Crystal  Symmetry  Functional  Remark  Result
MgPH  C2  r²SCAN  -  closest P–H contact distance 1.42 Å; closest Mg–P contact distance 2.58 Å
orthorhombic RhFe8S8  No. 69  r²SCAN  -  mean Bader atomic volume of iron 11.5 Å^3; mean Bader atomic volume of rhodium 15.9 Å^3; mean Bader atomic volume of sulfur 21.6 Å^3
orthorhombic K2IrNH3Cl5  No. 62  r²SCAN  -  E above hull 0.0 meV atom⁻¹; atomisation energy per atom 3.46 eV per atom; mass density 3.20 g/cm^3; SOC-corrected formation energy -1.207 eV per atom
orthorhombic PdY2Te  No. 63  r²SCAN+rVV10  -  elastic stiffness C11 104 GPa; elastic stiffness C12 45.2 GPa; elastic stiffness C13 62.2 GPa; elastic stiffness C22 121 GPa; elastic stiffness C23 61.0 GPa; elastic stiffness C33 97.6 GPa
TiVW  P3m1  r²SCAN  -  net magnetization 0.00 μB/atom
rhombohedral TlSbTe2  No. 166  r²SCAN+rVV10  -  B/G ratio 1.64; longitudinal wave velocity 2.99 km s⁻¹; shear wave velocity 1.73 km s⁻¹; average speed of sound 1.92 km s⁻¹; θD 178 K; glass limit of κ_lat 0.35 W/mK
triclinic MnAgO3  No. 2  HSE  -  computed smallest direct band-gap energy Eg,dir 1.05 eV
orthorhombic Ag2Ir2Y5  No. 64  r²SCAN  -  yttrium 4d occupation number per atom 2.0; mean energy of the filled yttrium 4d states measured from the Fermi level -2.16 eV; iridium 5d occupation number per atom 8.2; mean energy of the filled iridium 5d states measured from the Fermi level -2.71 eV; silver 4d occupation number per atom 9.7; mean energy of the filled silver 4d states measured from the Fermi level -5.24 eV
tetragonal GaZn2NaSe4  No. 121  r²SCAN+rVV10 shifted to the HSE06 gap  -  computed absorption onset energy minus bandgap 0.11 eV; photon energy at which the direct absorption coefficient reaches 10 μm⁻¹ 3.59 eV; α_direct at λ = 589 nm 0.00 per μm; ideal solar cell efficiency for a 0.5 μm thick absorber with direct absorption only 11.8 %
monoclinic MgPbSi2O6  No. 15  r²SCAN  -  oxygen 2p occupation number per atom 5.2; VBM-referenced center of mass of the occupied O 2p partial DOS -3.17 eV
cubic Ag3Pd20P6  No. 225  r²SCAN  metallic, and in good metals electrons carry most of the heat  B/G ratio 4.19; longitudinal wave velocity 4.69 km s⁻¹; shear wave velocity 2.00 km s⁻¹; average speed of sound 2.26 km s⁻¹; θD 272 K; glass limit of κ_lat 0.79 W/mK
monoclinic ZrY2Rb2S6  No. 12  r²SCAN+rVV10  -  mean Bader atomic volume of rubidium 28.0 Å^3; mean Bader atomic volume of yttrium 14.3 Å^3; mean Bader atomic volume of zirconium 12.6 Å^3; mean Bader atomic volume of sulfur 33.0 Å^3
tetragonal Cu2IrZr  No. 139  r²SCAN  -  heat of formation -0.43 eV per atom
orthorhombic Ga3NiY  No. 62  r²SCAN  -  plasma frequency ωp 3.64 eV; Fermi velocity vF (rms) 5.08 ×10⁵ m/s; bulk resistivity × electron mean free path 19.6 ×10⁻¹⁶ Ω m²; smallest principal plasma frequency 2.13 eV; largest principal plasma frequency 5.12 eV; ρλ product along the best axis 10.1 ×10⁻¹⁶ Ω m²
monoclinic TiYO3Br  No. 12  r²SCAN shifted to the HSE06 gap  -  refractive index at 40° from [001] at a wavelength of 589 nm 2.09; refractive index along the b axis at 589 nm 2.10; 589 nm refractive index along an indicatrix axis inclined at 24° to a 2.17
La4N2SeS2  C2/m  r²SCAN+rVV10  -  lanthanum 5d occupation number per atom 1.6; VBM-referenced center of mass of the occupied La 5d partial DOS -2.30 eV; lanthanum 4f occupation number per atom 0.2; VBM-referenced center of mass of the occupied La 4f partial DOS -1.14 eV; nitrogen 2p occupation number per atom 3.8; VBM-referenced center of mass of the occupied N 2p partial DOS -1.12 eV